First-principles data

formula  symmetry  system  functional  result
ScTeI  Pmmn  freestanding sheet, 2 ML  HISS  computed band gap 1.87 eV
Cu2PtY3Mg3  P-62m  -  r²SCAN  volume 21.4 Å³/atom